Simulation summary

- half-Heusler TiPtSn: r2SCAN, corrected for spin-orbit coupling calculated min. direct gap 1.53 eV